## Cs2PdF6 (P-3m1, trigonal)
PBEsol results
lowest optical phonon at the zone centre (negative if imaginary): 51.49 cm⁻¹
mean electronic relative permittivity: 2.646
long-wavelength refractive index (mean over directions): 1.627
birefringence (extraordinary less ordinary index): -0.041

## K6OTe2 (Fm-3m, cubic)
MACE-MPA-0 (machine-learned potential) results
lowest optical phonon at the zone centre (negative if imaginary): -36.22 cm⁻¹

## In2AgZn (Pm, monoclinic)
PBEsol results
lowest optical phonon at the zone centre (negative if imaginary): 60.18 cm⁻¹

## CoIr3Sb4Te4 (R3), -1.2% biaxial strain in the (0001) plane
PBEsol results
lowest optical phonon at the zone centre (negative if imaginary): 88.74 cm⁻¹

## ZnAl4As4S (R3m), on the lattice of ZnGa4As4S
PBEsol results
lowest optical phonon at the zone centre (negative if imaginary): 49.26 cm⁻¹

## ScHfV2P2 (I4mm)
PBEsol results
lowest optical phonon at the zone centre (negative if imaginary): 149.8 cm⁻¹

## PdAgN2 (R-3m, rhombohedral)
MACE-MPA-0 (machine-learned potential) results
lowest optical phonon at the zone centre (negative if imaginary): 77.15 cm⁻¹

## SrSnN2O8 (C2/m)
r²SCAN results
lowest optical phonon at the zone centre (negative if imaginary): -113.5 cm⁻¹
mean electronic relative permittivity: 3.206
long-wavelength refractive index (mean over directions): 1.791

## Ga2InAs3 (P3m1, trigonal)
r²SCAN results
lowest optical phonon at the zone centre (negative if imaginary): 46.52 cm⁻¹
mean lattice thermal conductivity at 300 K: 20.33 W/(m K)
lattice thermal conductivity across the c axis at 300 K: 21.98 W/(m K)
lattice thermal conductivity along the c axis at 300 K: 17.03 W/(m K)
mean lattice thermal conductivity at 300 K with a single isotope of each element: 20.55 W/(m K)

## KAgO2 (C2/c, monoclinic)
r²SCAN results
lowest optical phonon at the zone centre (negative if imaginary): 98.55 cm⁻¹

## Ga2Al2N3As (P3m1, trigonal), at 5 GPa
HSE06 results
lowest optical phonon at the zone centre (negative if imaginary): 51.49 cm⁻¹

## In2GaAlSb4 (R3m, rhombohedral)
r²SCAN results
lowest optical phonon at the zone centre (negative if imaginary): 31.06 cm⁻¹
mean lattice thermal conductivity at 300 K: 14.41 W/(m K)
lattice thermal conductivity across the c axis at 300 K: 15.75 W/(m K)
lattice thermal conductivity along the c axis at 300 K: 11.72 W/(m K)
mean lattice thermal conductivity at 300 K with a single isotope of each element: 14.56 W/(m K)

## HfRuCoGa (F-43m)
r²SCAN results
lowest optical phonon at the zone centre (negative if imaginary): 183.9 cm⁻¹

## Zr3SiS (Cmcm, orthorhombic)
PBEsol results
lowest optical phonon at the zone centre (negative if imaginary): 101.5 cm⁻¹

## SrSnSO6 (P312, trigonal)
BEEF-vdW results
lowest optical phonon at the zone centre (negative if imaginary): 125.0 cm⁻¹

## PbZnTe2 (P-4m2)
r²SCAN results
lowest optical phonon at the zone centre (negative if imaginary): -28.37 cm⁻¹

## BaSeBr (Immm, orthorhombic)
SevenNet-0 (machine-learned potential) results
lowest optical phonon at the zone centre (negative if imaginary): 37.94 cm⁻¹

## InGa6P5As2 (R3m, rhombohedral), -1.5% uniaxial strain along [11-20]
HSE06 results
lowest optical phonon at the zone centre (negative if imaginary): 37.00 cm⁻¹

## In2AlAs2Sb (Cm, monoclinic)
PBEsol results
lowest optical phonon at the zone centre (negative if imaginary): 44.64 cm⁻¹
mean lattice thermal conductivity at 300 K: 10.90 W/(m K)
mean lattice thermal conductivity at 300 K with a single isotope of each element: 10.93 W/(m K)

## Mn2Al (I4/mcm, tetragonal)
PET-OMat-S (machine-learned potential) results
remark: not the ground state
lowest optical phonon at the zone centre (negative if imaginary): 43.02 cm⁻¹

## titanite-type CaGe2O5 (C2/c, monoclinic), -2% uniaxial strain along [010]
PBEsol results
lowest optical phonon at the zone centre (negative if imaginary): 80.16 cm⁻¹
mean electronic relative permittivity: 3.864
long-wavelength refractive index (mean over directions): 1.966

## BaMgAg2V2O8 (P-3), +1.5% uniaxial strain along [1-100]
PET-OMAD-S (machine-learned potential) results
lowest optical phonon at the zone centre (negative if imaginary): 27.56 cm⁻¹

## Mg2YSbO6 (R-3, rhombohedral), on the lattice of Mg2BiSbO6
r²SCAN results
lowest optical phonon at the zone centre (negative if imaginary): 146.8 cm⁻¹
mean electronic relative permittivity: 3.350
long-wavelength refractive index (mean over directions): 1.830
birefringence (extraordinary less ordinary index): 0.016

## CaMnRhP2 (I-4m2, tetragonal)
PBEsol results
lowest optical phonon at the zone centre (negative if imaginary): 182.5 cm⁻¹

## NbGeP (P4/nmm, tetragonal)
r²SCAN results
lowest optical phonon at the zone centre (negative if imaginary): 106.1 cm⁻¹

## AlAsS4 (I-4, tetragonal)
r²SCAN results
lowest optical phonon at the zone centre (negative if imaginary): 98.90 cm⁻¹
mean electronic relative permittivity: 5.027
long-wavelength refractive index (mean over directions): 2.242
birefringence (extraordinary less ordinary index): 0.049

## pyrite-type GeN2
PBEsol results
lowest optical phonon at the zone centre (negative if imaginary): 217.4 cm⁻¹
mean electronic relative permittivity: 7.430
long-wavelength refractive index (mean over directions): 2.726
birefringence (extraordinary less ordinary index): 0.000

## Sr2CuO2F2 (I4/mmm, tetragonal)
PBEsol results
lowest optical phonon at the zone centre (negative if imaginary): 121.8 cm⁻¹

## TiRhAs (F-43m, cubic)
optB88-vdW results
lowest optical phonon at the zone centre (negative if imaginary): 214.6 cm⁻¹

## Al2SiTe (I-42d, tetragonal), +1.5% shear strain between [001] and [100]
PET-OMat-S (machine-learned potential) results
lowest optical phonon at the zone centre (negative if imaginary): 72.91 cm⁻¹

## Cs2PtCl2Br2 (Pmm2), -1% biaxial strain in the (001) plane
PET-OMAD-S (machine-learned potential) results
lowest optical phonon at the zone centre (negative if imaginary): 50.27 cm⁻¹

## ZrSn3S3Se5 (P3m1, trigonal)
rVV10 results
lowest optical phonon at the zone centre (negative if imaginary): 15.72 cm⁻¹